First-principles data

Task: estimate the r2SCAN result for Ba$_{2}$(AsO$_{4}$)Cl (Pbcm, no. 57).
Answer: volumetric mass density 4.53 g cm⁻³, energy above the convex hull of competing phases 7 meV atom⁻¹ and cohesive energy 5.06 eV per atom

Q: What does r2SCAN+rVV10 give for the (010) facet of Al$_{3}$SbP$_{2}$ (Cmc2$_{1}$, no. 36)?
A: The surface energy per unit area is 0.88 J/m².

Q: What does r2SCAN give for the (10$\bar{1}$0) facet of Ca$_{2}$Pd$_{3}$Ag$_{14}$ (R$\bar{3}$m, no. 166)?
A: The E$_{vac}$ − E$_{F}$ is 3.91 eV.

Task: estimate the r2SCAN result for Al$_{3}$CrVSiO$_{12}$ (P$\bar{1}$, no. 2).
Answer: volumetric mass density 3.27 g cm⁻³, energy above the convex hull of competing phases 50 meV atom⁻¹ and cohesive energy 5.92 eV per atom

Q: What does r2SCAN+rVV10 give for Y$_{2}$Mg$_{2}$Si$_{2}$Te (R$\bar{3}$m, no. 166)?
A: The B$_{0}$ is 64 GPa.

Q: What does r2SCAN give for the (101) surface of MgCdAs4 (F222)?
A: The surface energy per unit area is 0.62 J/m².

Task: estimate the HSE06 result for Ba$_{5}$CuO(PO$_{4}$)$_{3}$ (P6$_{3}$/m, no. 176).
Answer: computed smallest valence-to-conduction band separation at the same k-point 4.21 eV, bandgap calculated with spin–orbit coupling (SOC) 4.16 eV, volumetric mass density 4.92 g cm⁻³ and energy above the convex hull of competing phases -2 meV atom⁻¹

Task: estimate the r2SCAN result for VO2 (Pbca).
Answer: heat of formation -2.62 eV per atom
Experimentally, VO2 (P21/c) has a formation enthalpy of -714.1 kJ/mol (298 K).

Task: estimate the r2SCAN result for Sc$_{5}$Ti$_{4}$N$_{7}$ (C2/m, no. 12).
Answer: elastic shear modulus 143 GPa and elastic modulus 344 GPa

Q: What does HSEsol give for Ag$_{16}$Cd$_{8}$RuSi$_{7}$Se$_{24}$S$_{8}$ (Cm, no. 8)?
A: The V/N is 24.1 Å³ per atom.

Task: estimate the r2SCAN result for Zr$_{2}$Si$_{2}$AsTe (P4mm, no. 99).
Answer: volumetric mass density 6.23 g cm⁻³, energy above the convex hull of competing phases 53 meV atom⁻¹, cohesive energy 5.14 eV per atom and DOS at the Fermi level 0.29 per eV per atom

Q: What does SCAN give for α-PbO2-type germanium oxide?
A: The heat of formation is -1.77 eV per atom.
As measured, GeO2 (phase not stated) has a formation enthalpy of -536.8 kJ/mol, or -1.855 eV/atom (298 K).

Task: estimate the the study of doping limits (r2SCAN, against HSE06's band edges) result for Ba2Ag2ZnO2Se2 (Cmce).
Answer: E$_{CBM}$ − E$_{pin}$ for n-type doping 0.83 eV and E$_{pin}$(p-type) − E$_{VBM}$ 0.13 eV

Task: estimate the r2SCAN+U result for NiCr$_{2}$O$_{4}$ (nickel(II) chromite) (P4$_{3}$2$_{1}$2, no. 96).
Answer: elastic shear modulus 63 GPa and elastic modulus 170 GPa

Q: What does HSE06+D3 give for Cu$_{2}$BeSnTe$_{4}$ (I$\bar{4}$, no. 82)?
A: The total magnetic moment per atom is 0.00 μB/atom.

Q: What does r2SCAN+rVV10 give for YB$_{3}$O$_{6}$ (yttrium metaborate) (Pbcn, no. 60)?
A: The volumetric mass density is 3.75 g cm⁻³, the energy above the convex hull of competing phases is 4 meV atom⁻¹ and the cohesive energy is 7.05 eV per atom.